Simulation summary

According to DFT (r2SCAN), Pr3WO6(BO3) (space group P6_3) (remark: 4f levels left out) has a convex hull distance ΔE_hull of 0.0 meV per atom, a ρ of 6.80 g cm⁻³ and a formation energy with SOC of -3.233 eV per atom.
According to r²SCAN+rVV10, RbTlBeCl4 (space group P21/m) has a nearest-neighbour Be–Cl distance of 2.02 Å, a nearest-neighbour Rb–Cl distance of 3.18 Å and a nearest-neighbour Tl–Cl distance of 3.19 Å.
At the DFT (r2SCAN) level, the 193Ir Mössbauer resonance in La2RuIr3 (space group P6_3/mmc) shows an Ir IS vs. Ir metal of 1.25 mm/s.
At the DFT (r2SCAN) level, Mg8IrPt2 (space group C2/m) shows a ΔEf of -0.5 eV per atom.
At the r²SCAN+rVV10 level, Rb2BaCdSb2 (space group Pmc21) shows a ΔEf of -0.8 eV per atom.
According to r²SCAN+rVV10, Zn4MnSe5 (space group I-4) has an average Bader charge of Zn of 0.83 e, an average Bader charge of Mn of 1.13 e and an average Bader charge of Se of -0.89 e.
According to DFT (r2SCAN), GdAgS2 (space group P4_12_12) has a Pugh ratio (K/G) of 2.26, a P-wave velocity VP of 3.79 km s⁻¹, a shear wave velocity of 2.00 km s⁻¹, an average sound speed v_avg of 2.23 km s⁻¹, a Debye temperature of 233 K and a glass limit of κ_lat of 0.53 W/(m·K).
According to r²SCAN shifted to the HSE06 gap, K3PO4 (space group Pnma) has a static refractive index n(0) of 1.54, an ion-clamped dielectric constant of 2.36, a RI at 589 nm of 1.55, a long-wavelength birefringence of 0.006, an optical birefringence at 589 nm of 0.006 and an Abbe's number of 72. Measurements on it find a refractive index of 1.5.
At the DFT (r2SCAN) level, Mg2VSbO6 (space group R3) shows an in-plane (ab) hole effective mass of 10 m_0.
According to r²SCAN+U+rVV10, K2HgMnCl6 (space group P-1) has a K 3p orbital occupancy per atom of 6.0, a centre of gravity of the occupied K 3p states with respect to the top of the valence band of -12.53 eV, a Hg 5d orbital occupancy per atom of 10, a centre of gravity of the occupied Hg 5d states with respect to the top of the valence band of -6.11 eV, a Mn 3d orbital occupancy per atom of 5.2 and a centre of gravity of the occupied Mn 3d states with respect to the top of the valence band of -3.19 eV.
According to r²SCAN+U, Sr2UNpO6 (space group P21/c) has an effective mass of electrons of 2.70 m_0.
At the r²SCAN+U level, Ag3CrF7 (space group Cmmm) shows a magnetic moment per atom of 0.2 μB per atom.